Calculations on gaseous WF5(NHMe) (name: pentafluoro(methylamido)tungsten) with r²SCAN-D4//ωB97X-D3(BJ) (remark: not checked against measurements; the ion is at best metastable) yield a first adiabatic ionization energy of 9.38 eV.